| Compound | Case | Theory | Remark | Result |
|---|---|---|---|---|
| single gas-phase pair of neutral Nb and Cd atoms | lowest state identified, atoms colliding head-on, vs. initial relative kinetic energy | scalar-relativistic PBE0 | not checked against measurements | minimum internuclear distance at a collision energy of 1 eV 2.267 Å; minimum internuclear distance at a collision energy of 3 eV 2.061 Å; minimum internuclear distance at a collision energy of 10 eV 1.774 Å; minimum internuclear distance at a collision energy of 30 eV 1.488 Å; minimum internuclear distance at a collision energy of 100 eV 1.181 Å; minimum internuclear distance at a collision energy of 300 eV 0.929 Å |
| an isolated pair of neutral Mn and Rh atoms | lowest electronic state found, head-on collision, by centre-of-mass energy | scalar-relativistic ωB97M-V | not checked against measurements | minimum internuclear distance at a collision energy of 1000 eV 0.600 Å; minimum internuclear distance at a collision energy of 3000 eV 0.4199 Å |
| single gas-phase pair of neutral Mo and W atoms | lowest state identified, atoms colliding head-on, vs. initial relative kinetic energy | scalar-relativistic LDA | not checked against measurements | minimum internuclear distance at a collision energy of 300 eV 0.933 Å; minimum internuclear distance at a collision energy of 1000 eV 0.708 Å; minimum internuclear distance at a collision energy of 3000 eV 0.522 Å |
| an isolated pair of neutral Al and La atoms | lowest electronic state found, head-on collision, by centre-of-mass energy | scalar-relativistic CCSD(T) | not checked against measurements; a point of its curve is missing | minimum internuclear distance at a collision energy of 3000 eV 0.3713 Å |
| single gas-phase pair of neutral S and Sb atoms | lowest state identified, atoms colliding head-on, vs. initial relative kinetic energy | scalar-relativistic MP2 | not checked against measurements | minimum internuclear distance at a collision energy of 1000 eV 0.577 Å |
| an isolated pair of neutral Nb and Bi atoms | lowest electronic state found, head-on collision, by centre-of-mass energy | scalar-relativistic CCSD(T) | not checked against measurements; lacks spin-orbit coupling, which matters here; less sure, as one determinant describes the pair poorly | minimum internuclear distance at a collision energy of 30 eV 1.578 Å |
| single gas-phase pair of neutral Li and Se atoms | lowest state identified, atoms colliding head-on, vs. initial relative kinetic energy | scalar-relativistic LDA | not checked against measurements | minimum internuclear distance at a collision energy of 1 eV 1.484 Å; minimum internuclear distance at a collision energy of 3 eV 1.385 Å; minimum internuclear distance at a collision energy of 10 eV 1.183 Å; minimum internuclear distance at a collision energy of 30 eV 0.923 Å; minimum internuclear distance at a collision energy of 100 eV 0.663 Å; minimum internuclear distance at a collision energy of 300 eV 0.4656 Å |
| single gas-phase pair of neutral Zn and As atoms | lowest state identified, atoms colliding head-on, vs. initial relative kinetic energy | scalar-relativistic LDA | not checked against measurements | minimum internuclear distance at a collision energy of 1 eV 1.810 Å; minimum internuclear distance at a collision energy of 3 eV 1.682 Å; minimum internuclear distance at a collision energy of 10 eV 1.479 Å; minimum internuclear distance at a collision energy of 30 eV 1.253 Å; minimum internuclear distance at a collision energy of 100 eV 1.001 Å; minimum internuclear distance at a collision energy of 300 eV 0.795 Å |
| single gas-phase pair of neutral K and Ga atoms | lowest state identified, atoms colliding head-on, vs. initial relative kinetic energy | scalar-relativistic r2SCAN | not checked against measurements | minimum internuclear distance at a collision energy of 1000 eV 0.518 Å; minimum internuclear distance at a collision energy of 3000 eV 0.3469 Å |
| single gas-phase pair of neutral C and I atoms | lowest state identified, atoms colliding head-on, vs. initial relative kinetic energy | scalar-relativistic ωB97M-V | not checked against measurements | minimum internuclear distance at a collision energy of 1 eV 1.565 Å; minimum internuclear distance at a collision energy of 3 eV 1.498 Å; minimum internuclear distance at a collision energy of 10 eV 1.356 Å; minimum internuclear distance at a collision energy of 30 eV 1.166 Å; minimum internuclear distance at a collision energy of 100 eV 0.901 Å; minimum internuclear distance at a collision energy of 300 eV 0.656 Å |
| single gas-phase pair of neutral Ge and Zr atoms | lowest state identified, atoms colliding head-on, vs. initial relative kinetic energy | scalar-relativistic Hartree-Fock | not checked against measurements | minimum internuclear distance at a collision energy of 1000 eV 0.616 Å; minimum internuclear distance at a collision energy of 3000 eV 0.4358 Å |
| an isolated pair of neutral Sn and Hg atoms | lowest electronic state found, head-on collision, by centre-of-mass energy | scalar-relativistic LDA | not checked against measurements | minimum internuclear distance at a collision energy of 1 eV 2.133 Å; minimum internuclear distance at a collision energy of 3 eV 2.001 Å; minimum internuclear distance at a collision energy of 10 eV 1.785 Å; minimum internuclear distance at a collision energy of 30 eV 1.551 Å; minimum internuclear distance at a collision energy of 100 eV 1.278 Å; minimum internuclear distance at a collision energy of 300 eV 1.023 Å |
| single gas-phase pair of neutral Mg and Se atoms | lowest state identified, atoms colliding head-on, vs. initial relative kinetic energy | scalar-relativistic PBE0 | not checked against measurements | minimum internuclear distance at a collision energy of 1000 eV 0.4675 Å; minimum internuclear distance at a collision energy of 3000 eV 0.3087 Å |
| single gas-phase pair of neutral Ni and Zr atoms | lowest state identified, atoms colliding head-on, vs. initial relative kinetic energy | scalar-relativistic CCSD(T) | not checked against measurements | minimum internuclear distance at a collision energy of 3000 eV 0.4187 Å |
| single gas-phase pair of neutral Li and Re atoms | lowest state identified, atoms colliding head-on, vs. initial relative kinetic energy | scalar-relativistic r2SCAN | not checked against measurements; lacks spin-orbit coupling, which matters here | minimum internuclear distance at a collision energy of 1 eV 1.791 Å; minimum internuclear distance at a collision energy of 3 eV 1.590 Å; minimum internuclear distance at a collision energy of 10 eV 1.246 Å; minimum internuclear distance at a collision energy of 30 eV 0.990 Å; minimum internuclear distance at a collision energy of 100 eV 0.741 Å |
| single gas-phase pair of neutral Ti and Ga atoms | lowest state identified, atoms colliding head-on, vs. initial relative kinetic energy | scalar-relativistic r2SCAN | not checked against measurements; r2SCAN's free Ti atom has a configuration that isn't the lowest in CCSD(T) | minimum internuclear distance at a collision energy of 1 eV 1.885 Å; minimum internuclear distance at a collision energy of 3 eV 1.760 Å; minimum internuclear distance at a collision energy of 10 eV 1.521 Å; minimum internuclear distance at a collision energy of 30 eV 1.262 Å; minimum internuclear distance at a collision energy of 100 eV 0.988 Å |